Calculated properties

## AlN (#225), zinc incorporated on the aluminum sublattice (Zn_Al), 1 out of 16
DFT (r2SCAN) results
remark: doubtful
M_tot per cell: 0.342 μ_B
maximum site-projected spin moment: 0.026 μ_B

## Ga3AlP4 (#24), neutral phosphorus vacancy defect (Vac_P) (next to 4 Ga), calculated in a cell of 32 atoms
MS1 results
remark: doubtful
M_tot per cell: 0.926 μ_B

## half-Heusler TiPtGe (F-43m), Re substituting for Ge, 1 in 8
mTASK results
M_tot per cell: 1 μ_B
maximum site-projected spin moment: 0.821 μ_B

## Ca3N2 (#12), carbon incorporated on the nitrogen sublattice (C_N) (site 2 of 3), 1 out of 12
r2SCAN+D3(BJ)-ATM results
M_tot per cell: 1 μ_B
maximum site-projected spin moment: 0.657 μ_B

## Mn2VPO7 (#8), aluminum incorporated on the manganese sublattice (Al_Mn), 1 out of 8
DFT (PBEsol) results
remark: doubtful: the cell isn't fully relaxed
M_tot per cell: 36 μ_B
maximum site-projected spin moment: 4.074 μ_B

## SiC (#156), nickel incorporated on the silicon sublattice (Ni_Si) (site 5 of 5), 1 out of 35
r2SCAN+rVV10 results
M_tot per cell: 2 μ_B
maximum site-projected spin moment: 1.030 μ_B

## 2H-ScCuO2 (P63/mmc), Ca substituting for Sc, 1 in 8
DFT (PBEsol) results
M_tot per cell: 1 μ_B
maximum site-projected spin moment: 0.107 μ_B

## beta-Si3N4 (P63/m), Al substituting for Si, 1 in 12
DFT (r2SCAN) results
remark: doubtful: the moment doesn't fit the electron count, so bands are partly filled on this k-mesh
M_tot per cell: 0.777 μ_B
maximum site-projected spin moment: 0.171 μ_B